Calculated properties

CuPbSc in P6̄2m by TASK => N(E) within ~0.2 eV of E_F 0.162 states/eV per atom
NiTa2O6 in P-421m by HSE06 => calculated E_gap 4.3 eV